PBEsol ΔSCF on r2SCAN+rVV10 geometries gives a Ge atom (in ClGe; bonded to Cl, and to 3 Ir of the surface) of reacted GeCl4 (split into ClGe (on Ir) and 3 × Cl (on Ir)) on Ir(111)-(2×2)-O (θ = 1/4, fcc sites) (θ = 0.98 nm⁻²) (remark: its lab check passed, but had no case like this; a 3p hole stands in for the 3d one; other products may be lower) a core-level Ge 3d5/2 binding energy (from the Fermi level, calibrated to one measured line) of 29.63 eV.
LAK on r2SCAN geometries gives an O atom (bonded to 1 In, 1 Ga and 1 Zn at 1.86 to 2.08 Å) in InGaZnO₄ in a low-density amorphous state at 4.75 g/cm³ (pristine, quenched model 4) (remark: such values missed their lab check; a learned potential made the glass) a quadrupole coupling C_Q of ¹⁷O of 4.57 MHz.
r2SCAN+rVV10 predicts that a Cl atom (in C3H8ClOSi; bonded to Si) of the adsorbed product of the step O-Si(nPr)Cl2* + H2O → O-Si(nPr)Cl(OH)* + HCl (earlier: Si(nPr)Cl3 binds at O-H and loses Cl as HCl) on (101) face of alpha-cristobalite SiO₂ carrying 4.9 hydroxyls per square nanometre as single silanols (θ = 0.61 nm⁻²) (remark: the product may have lower forms) has a bond length Cl-Si of 2.06 Å and a height above the adsorbate-free surface's top heavy atom of 1.8 Å.
r2SCAN+rVV10//rev-vdW-DF2 gives the CH₃CH₂OH adsorbate on the Ru(0001) slab with a pre-existing adlayer of 1.9 Cp rings/nm² (supercell area of 1.59 nm²) (remark: the same calculation in rev-vdW-DF2 missed its lab check on clean surfaces) an adsorption energy (negative if bound) of -0.85 eV.
ωB97X-D3(BJ) gives the gas-phase reaction NH3 + cyclo[CH2SiH2CH2SiH2] → CH3SiH2CH2SiH2NH2 (second reactant: a molecular model of a carbosilane ring of two Si; surface modeled: a low-k organosilicate) an activation entropy at 298 K and 1 bar (from separated reactants, singlet path) of -144.7 J/(mol K) and a zero-point contribution to the activation enthalpy (from separated reactants, singlet path) of 4.9 kJ/mol.
HSE06 predicts that a substitutional Al dopant complexed with the Cr interstitial in diamond cubic elemental silicon (charge 0, spin 5/2, about C3v symmetry, nucleus: Si with 4 Si at 2.35 to 2.36 Å, 4.56 Å from the atom with the most spin, mean of 3 alike) (remark: the isotropic part lacks core polarization) has an isotropic ²⁹Si hyperfine coupling a of -2.90 MHz and an axial ²⁹Si hyperfine coupling b (A∥ = a + 2b) of -0.20 MHz.
ωB97X-D3(BJ) gives gaseous SO2(OH)⁻ (singlet, anion of: hydroxodioxosulfur) a shortest S-O distance (center to ligand) of 1.475 Å, a longest S-O distance (center to ligand) of 1.723 Å, a smallest O-S-O angle of 99 degrees and a largest O-S-O angle of 112 degrees.
r2SCAN+rVV10 predicts that Sc-doped wurtzite AlN with Sc on 29.2% of cation sites (zero stress, one Al₃₄Sc₁₄N₄₈ special quasirandom structure (SQS)) has a volume per cation site of 22.73 Å³, a c/a ratio of 1.545 and a mean internal parameter u of 0.3923.
scalar-relativistic LDA predicts that a pair of neutral Nb and La atoms in vacuum (lowest-energy state found, zero impact parameter, as a function of c.m. collision energy) (remark: not checked against measurements) has a distance of closest approach (at 1000 eV) of 0.707 Å and a distance of closest approach (at 3000 eV) of 0.509 Å.
r2SCAN+rVV10 gives butanal adsorbed on amorphous MoO3 with 4.1 OH per nm² (a model of molybdenum's native oxide) (1.46 nm² cell) (remark: not checked against measurements; one patch of a glass that a learned potential made) a molecular adsorption energy (negative if bound) of -1.07 eV.
RPBE//rev-vdW-DF2 predicts that the reaction Al(N(CH3)2)2(Me-amd)* → Al(N(CH3)2)2* + Me-amd* on Al/Ir-terminated IrAl(110) (Me-amd: N,N'-dimethylacetamidinate) (remark: this method puts whole depositions too far uphill) has a reaction energy (each species adsorbed separately) of -0.51 eV.
B3LYP-D4/C-PCM with no outer waters gives the aqueous [Ni(S₂O₃)(H₂O)₅] complex (octahedral, triplet, ligand bound by 1 S; ligand, in any protonation state: thiosulfate) a highest harmonic wavenumber of 3827 cm-1.
r2SCAN+rVV10 predicts that the reaction Hf-O + H2O → Hf-OH + H-O of one molecule with one Hf-O bond in a-HfO₂ (at one 1.92 Å bond selected for low transition-state and product energies, attacked Hf coordinated by 7 O, leaving O by 2 Hf, Hf–O–Hf angle 113°) (remark: a learned potential made the glass; other bonds change too; the attacked bond doesn't fully break) has a zero-point correction to the transition-state energy (relative to the free gas and the empty glass) of 0.00 eV and a zero-point correction to the reaction energy (from the free gas and the empty glass) of 0.11 eV.
ωB97M-V//r2SCAN+rVV10 gives the etch step *GaF + *N + HF(g) + H2O(g) → *GaF-F + *N-H + H2O(g) (HF splitting its H-F bond over GaF and N, with H2O as the proton's relay) on GaN(10-10), with one F on each top Ga and one H on each top N (0.99 nm² supercell) (remark: not checked against measurements) a co-adsorption energy of both molecules before reaction (negative if bound) of -1.21 eV, a reaction energy (from the separated reactants to the separated products) of 0.27 eV and a reaction energy (from the separated reactants to the adsorbed products, before desorption) of 0.94 eV.
ωB97X-D3(BJ) gives gaseous FeCpCl⁻ (quartet, anion of: chloro(cyclopentadienyl)iron) a zero-point energy of 2.258 eV.
HSE06 on r2SCAN geometries gives an In atom (bonded to 5 O; 2.81 Å from the defect) at interstitial H (charge -1; as a hydroxyl; nearest metals Ga at 2.4 Å, Ga at 2.6 Å, Zn at 2.6 Å, In at 2.7 Å and In at 2.8 Å) in amorphous In-Ga-Zn-O (In:Ga:Zn = 5:1:3) (remark: such values missed their lab check, which had only other elements; a learned potential made the glass; it may ionize in a larger cell; metals trap two of the electrons, and in HSE06 such forms are almost never as stable as charge +1; includes a lasting rearrangement of the glass) a quadrupole coupling C_Q of ¹¹⁵In of -140 MHz.